Computed values

A Ga atom (neighbours O at 1.84, 1.85 and 1.85 Å; H at 1.61 Å; nearest metal Ga at 3.02 Å; 1.61 Å from the defect) at an O vacancy holding two H (charge 0; as two H on metals; the missing O was bonded to 2 In and 1 Ga; nearest metals Ga at 1.9 Å, In at 2.1 Å, In at 2.2 Å, Ga at 3.6 Å and In at 3.7 Å) in amorphous oxide of In and Ga in the atomic ratio 1:1 was studied in HSE06 ΔSCF on r2SCAN geometries (remark: not checked against measurements; a learned potential made the glass), where its Ga 2p chemical shift in binding energy, referenced to the average of all Ga sites in the defect-free film equals -0.02 eV.

the gas-phase dissociative electron attachment e⁻ + ZrF4(NCMe) → ZrF3(NCMe)⁻ (rearranged) + F (NCMe: acetonitrile) was studied in B2GP-PLYP-D3(BJ)//ωB97X-D3(BJ) (remark: not checked against measurements), where its minimum energy thermochemically required for the reaction at 0 K equals 4.25 eV.

the gas-phase WO2Cl2 + SiH3 abstraction product complex before separation into WO2Cl and SiH3Cl (doublet) was studied in ωB97M-V//ωB97X-D3(BJ) (remark: not checked against measurements; strong spin-orbit coupling is left out), where its H_rel (298 K, separated reactants as zero) equals -65.5 kJ mol⁻¹.

The band of the antisymmetric Si-N stretch of NH bonded to two Si (one mode per cell) at the reacting site after the step N-H* + SiMe3(NMe2) → N-SiMe2(NMe2)* + CH4 on β-Si3N4(0001) surface terminated with 6.0 NH2 and 6.0 NH per nm² (1.5 nm² cell) was studied in r2SCAN+rVV10 (remark: the product may have lower forms), where its average length of the stretching bonds equals 1.718 Å, its axial component of the bond's Cartesian interatomic force constant equals 19.8 eV/Å² and its band composition (share of the assigned motion) equals 66 %.

Shear displacement of 1/3[-12-10] across the (10-10) slip plane in Os in P63/mmc (under 3% compressive strain along the plane's normal, counting the work against that constant stress) was studied in PBEsol on r2SCAN geometries (remark: not checked against measurements), where its γ_usf, relaxed parallel as well as perpendicular to the slip plane equals 2011 mJ/m².

An O atom (bonded to 1 In, 1 Ga and 1 Zn; to 2 In, 1 Ga and 1 Zn without the defect; 2.36 Å from the defect) at an O vacancy holding two H (charge +2; as one H on metal and a hydroxyl; the missing O was bonded to 2 Ga and 1 Zn; nearest metals Ga at 1.8 Å, Zn at 1.9 Å, Ga at 2.4 Å, In at 2.8 Å and Zn at 3.6 Å) in amorphous InGaZnO4 quenched at 270 K/ps was studied in HSE06 on r2SCAN geometries (remark: such values missed their lab check; a learned potential made the glass; includes a lasting rearrangement of the glass), where its ¹⁷O C_Q equals 4.39 MHz.

Within r2SCAN+rVV10, the etch step (*O)3Si(CH3) + HF(g) → (*O)3SiF + CH4(g) (HF replacing CH3) on α-cristobalite SiO2(101) with 4.9 single silanols per nm² (1.63 nm² cell) is found to have a slab HOMO energy vs. vacuum before the reaction step of -7.98 eV, a slab conduction band minimum (CBM) including surface states, relative to vacuum, before reaction of -1.35 eV and a dipole change Δμ per cell along the outward surface normal (TS minus starting surface) of 0.01 e Å.

the gas-phase dissociation Si(O)MeF → SiMeF + O was studied in B2GP-PLYP-D3(BJ)//ωB97X-D3(BJ) (remark: not checked against measurements), where its bond dissociation energy D_0 equals 6.23 eV.

Within PBE0-D3(BJ), the gas-phase reaction SeH(NMe2) → SeH2 + MeN=CH2 (remark: not checked against measurements) is found to have a heat of reaction at 298 K (ΔH, negative if exothermic) of 31.2 kJ mol⁻¹ and a molar reaction entropy Δ_rS_m at 298 K and 1 bar of 160 J/(mol K).

Within DFT-LDA, polar orthorhombic (Pca21) Hf0.5Zr0.5O2 with Ti on 6.25% of the cation sites ((001) film at 0% biaxial strain, one quasi-random Hf15Zr15Ti2O64 cell, uniform polarization reversal through the tetragonal structure) (remark: the same calculation in r2SCAN+rVV10 missed its lab check; real films switch at far lower fields) is found to have an intrinsic coercive field from the maximum slope of the switching path, forward of 12.0 MV/cm and an intrinsic coercive field from the maximum slope of the switching path, backward of 15.7 MV/cm.

P on Mg's site in MgO in Fm-3m (charge +3) was studied in HSE, where its nearest-neighbor P–O distance (6 O atoms) equals 1.75 Å and its harmonic phosphorus–oxygen stretch constant for the 6 closest oxygen atoms equals 3.1 eV/Å².

Within r2SCAN+rVV10 + transition-state theory with a kT/h prefactor, a Si dangling bond (backed by two O and one Si) near the interface of SiO2 on Si(110) (1.4 Å into the amorphous SiO2 from interface 1, total charge 0, reaction: Si• + H2 → Si-H + H) (remark: one path at one site in one model; the released atom ends up bonded, not free; the same calculation in HSE06 missed its lab check) is found to have a log10 of the ZPE-corrected forward rate constant in s⁻¹ at 125 °C of 3.8, a log10 of the ZPE-corrected forward rate constant in s⁻¹ at 400 °C of 7.7, a log10 k_−1 (k_−1 in s⁻¹, reverse step, ZPE-corrected) at 125 °C of 4.8 and a log10 k_−1 (k_−1 in s⁻¹, reverse step, ZPE-corrected) at 400 °C of 8.3.

An isolated 0.59 nm thick (001) slab of TaAs in I41md (4 atomic layers, unlike faces with the top one Ta-terminated) was studied in RPBE on rescaled r2SCAN geometries (remark: not checked against measurements), where its energy per atom relative to the bulk crystal at 0 K equals 0.733 eV per atom and its energy relative to bulk, normalised to the nominal surface area (T = 0 K) equals 1.94 J/m².

a 5-layer stack of WSe2 in AbA BcB CaC AcA BaB stacking (sites lettered from the bottom, anions in capitals) was studied in rev-vdW-DF2 with spin-orbit coupling (remark: not checked against measurements), where its Ev(Γ) vs. top-surface vacuum level equals -4.999 eV, its layer-projected weight of the valence band maximum (VBM) on layer 1 from the bottom equals 2 %, its layer-projected weight of the valence band maximum (VBM) on layer 2 from the bottom equals 17 %, its layer-projected weight of the valence band maximum (VBM) on layer 3 from the bottom equals 41 %, its layer-projected weight of the valence band maximum (VBM) on layer 4 from the bottom equals 33 % and its layer-projected weight of the valence band maximum (VBM) on layer 5 from the bottom equals 7 %.

Within r²SCAN, F on the O site next to N on the O site in ZnO (charge 0, atom: F with 4 Zn at 2.11 to 2.32 Å, part of the defect) is found to have a net Bader charge on F in the ground state of -0.81 e.

An O atom (bonded to 4 In; 2.81 Å from the defect) at an O vacancy (charge 0; the missing O was bonded to 3 In; nearest metals In at 1.7 Å, In at 2.1 Å, In at 2.3 Å, In at 3.3 Å and In at 4.0 Å) in amorphous In2O3 was studied in r²SCAN (remark: such values missed their lab check; a learned potential made the glass; the structure isn't a minimum in HSE06; it may ionize in a larger cell; the sign means little, as η is near 1), where its ¹⁷O C_Q equals -4.00 MHz and its asymmetry parameter η of the electric field gradient tensor equals 0.97.